We ran r2SCAN on CeLi3Se3 [R-3] and found that its EFG tensor eigenvalue Vzz for Li is -0.03 ×10²¹ V/m², its asymmetry parameter η of the Li EFG tensor is 0.24, its abs(CQ) for Li is 0.029 MHz, its maximum lithium nuclear quadrupole resonance (NQR) frequency is 0.014 MHz, its EFG tensor eigenvalue Vzz for Se is 2.93 ×10²¹ V/m² and its asymmetry parameter η of the Se EFG tensor is 0.27.
We ran r2SCAN+rVV10 shifted to the HSE06 gap on Tl3OsBr7 [P1] and found that its refractive index n (λ → ∞) is 2.42, its clamped-ion dielectric permittivity ε(∞) is 5.85, its refractive index at 589 nm is 2.67, its birefringence Δn at long wavelengths is 0.295, its birefringence Δn at 589 nm is 0.605 and its direct absorption edge (α = 1 μm⁻¹) is 1.36 eV.
When BiCoZr2 [P2_1/m] is calculated with r2SCAN, the N(EF) including spin-orbit coupling is 0.55 per eV per atom.
When Ni8Si2Sb [C2/m] is calculated with r2SCAN, the Ni 3d electron count per atom (filled states) is 8.9, the occupied Ni 3d band centre relative to EF is -1.95 eV, the Si 3p electron count per atom (filled states) is 3.2, the occupied Si 3p band centre relative to EF is -4.58 eV, the Sb 5s electron count per atom (filled states) is 1.6 and the occupied Sb 5s band centre relative to EF is -11.01 eV.
When As3CSe4Y8 [R-3m] is calculated with r2SCAN, the free-carrier plasma energy without interband screening is 3.90 eV, the unscreened plasma energy (minimum over polarisation directions) is 3.62 eV, the lowest plasmon energy is 1.48 eV, the above-plasmon transparency window width is 0.00 eV, the solar absorptance αs (opaque) is 63 % and the VLT (10 nm film) is 60 %.
We ran r2SCAN on BaNp(PO4)2 [C2/c] and found that its magnetic moment is 0.00 μB per atom.
We ran r2SCAN on Pd3TaZn2 [P4/mmm] and found that its abs(CQ) for Zn is 2.00 MHz and its maximum zinc nuclear quadrupole resonance (NQR) frequency is 0.600 MHz.
We ran r2SCAN+rVV10 on BrCl2Yb [C2/m] and found that its effective mass of electrons at an angle of 15° to [101] is 8.2 mₑ, its electron effective mass me* along the b direction is 23 mₑ and its effective mass of electrons at an angle of 11° to [10−1] is 41 mₑ.
We ran r2SCAN on CSc6Se5 [C2/m] and found that its Sc 3d PDOS at EF (states/eV/Sc atom) is 1.02, its C 2p PDOS at EF (states/eV/C atom) is 0.029 and its Se 4p PDOS at EF (states/eV/Se atom) is 0.052.
We ran r2SCAN+rVV10 on C13H10BrNO [P-1] and found that its N 2p electron count per atom (filled states) is 3.8, its nitrogen 2p band centre (filled states only, valence band top at zero) is -5.95 eV, its Br 4p electron count per atom (filled states) is 5.0 and its bromine 4p band centre (filled states only, valence band top at zero) is -2.45 eV.
We ran r2SCAN on AuPd2ScZn2 [P-3m1] and found that its Zn 3d electron count per atom (filled states) is 10 and its occupied Zn 3d band centre relative to EF is -7.47 eV.
We ran r2SCAN on V5Ge3C [P63/mcm] and found that its V 3d PDOS at EF (states/eV/V atom) is 0.97, its Ge 4s PDOS at EF (states/eV/Ge atom) is 0.008, its Ge 4p PDOS at EF (states/eV/Ge atom) is 0.075 and its C 2p PDOS at EF (states/eV/C atom) is 0.089.
We ran r2SCAN on CuGe4Ir3Sr2 [P-4m2] and found that its L* (CIELAB colour) is 78, its color coordinate a* is 3, its CIELAB b* is 7 and its colour coordinate C* (CIELAB) is 8.
When C2CsO6Sr [C2/c] is calculated with r2SCAN, the net magnetization is 0.070 T and the P(EF) is -100 %.
We ran r2SCAN+rVV10 on C12H16F6N2O4V2 [P-1] and found that its magnetic moment is 0.00 μB per atom.
We ran r2SCAN+rVV10 on HfSeTe [P2_1/m] and found that its electronic density of states at the Fermi level N(EF) is 0.016 per eV per atom.